Calculated properties

2H-WSe2 (P63/mmc) with Mn on 4.17% of the W sites (6.7×10²⁰ cm⁻³), bulk layered crystal, periodic array of neutral dopants, at the undoped r2SCAN+rVV10 lattice, site symmetry mm2 by r2SCAN+rVV10 (remark: not checked against measurements; another form is close in energy, and other methods may prefer it) -> ⟨d_NN⟩ around Mn 2.455 Å, shortest Mn nearest-neighbor distance 2.430 Å, largest distance from Mn to a nearest neighbor 2.467 Å, Mn off-center displacement 0.12 Å, total moment μ_tot per dopant 1 μB, average nearest-neighbor distance of the replaced atom in the undoped crystal 2.533 Å